First-principles data

Task: estimate the r2SCAN+rVV10 result for Cu2HgSiTe2Se2 (space group Fmm2) (remark: may be too low, without LO-TO splitting).
Answer: maximum phonon wavenumber 393 cm⁻¹